Calculated properties

wurtzite-derived Zn$_{3}$MoN$_{4}$, substitutional carbon impurity at the nitrogen site (CN) (site 2 of 3), 1 in 16
functional: PBEsol
cell spin magnetic moment: 0.988 μ_B
maximum spin magnetic moment on a single atom: 0.191 μ_B

Sr2CuO2Br [R-3m], Te substituting for Br, 1 in 4
functional: PBEsol
cell spin magnetic moment: 1 μ_B
maximum spin magnetic moment on a single atom: 0.243 μ_B

O6 Ru1 Sr2 Ti1 [Fm$\bar{3}$m], substitutional barium impurity at the strontium site (BaSr), 1 in 8
functional: HISS
cell spin magnetic moment: 8 μ_B
maximum spin magnetic moment on a single atom: 1.358 μ_B

Ca1 O5 V2 [Pmmn], substitutional manganese impurity at the vanadium site ($\mathrm{Mn_{V}}$), 1 in 8
functional: r2SCAN+rVV10
cell spin magnetic moment: 2 μ_B
maximum spin magnetic moment on a single atom: 2.418 μ_B

NpOS [P4/nmm], As substituting for S, 1 in 8
functional: PBEsol+U
cell spin magnetic moment: 25.47 μ_B
maximum spin magnetic moment on a single atom: 2.941 μ_B

Ba2 O6 Sr1 Te1 [R$\bar{3}$], substitutional sodium impurity at the barium site (NaBa), 1 in 8
functional: PBEsol
cell spin magnetic moment: 0.991 μ_B
maximum spin magnetic moment on a single atom: 0.056 μ_B

molybdenite (molybdenum disulfide) [P6$_{3}$/mmc], substitutional sodium impurity at the molybdenum site (NaMo), 1 in 18
functional: r2SCAN+rVV10
remark: doubtful: the moment doesn't fit the electron count, so bands are partly filled on this k-mesh
cell spin magnetic moment: 1.121 μ_B
maximum spin magnetic moment on a single atom: 0.145 μ_B

Ca1 In2 O6 Sn1 [R3], neutral fluorine interstitial ($\mathrm{F_{i}}$), 30-atom cell
functional: PBEsol
cell spin magnetic moment: 0.997 μ_B
maximum spin magnetic moment on a single atom: 0.174 μ_B

Rh7Ni [Fm-3m], neutral Rh vacancy (next to 2 Ni and 10 Rh), 32-atom cell
functional: AM05
remark: doubtful
cell spin magnetic moment: 6.439 μ_B

Rb2MoBr5I [I4mm], neutral I-on-Br antisite (5-fold site), 36-atom cell
functional: HISS
cell spin magnetic moment: 8 μ_B
maximum spin magnetic moment on a single atom: 1.689 μ_B

Cd1 S3 Zn2 [P6$_{3}$mc], substitutional gold impurity at the zinc site (AuZn) (site 2 of 2), 1 in 16
functional: r2SCAN+D3(BJ)
remark: doubtful: the moment doesn't fit the electron count, so bands are partly filled on this k-mesh
cell spin magnetic moment: 0.778 μ_B
maximum spin magnetic moment on a single atom: 0.200 μ_B

As1 Li2 Na1 O4 [Pmn2$_{1}$], substitutional platinum impurity at the lithium site (PtLi), 25% Pt
functional: HSE06
remark: doubtful
cell spin magnetic moment: 0.333 μ_B
maximum spin magnetic moment on a single atom: 0.247 μ_B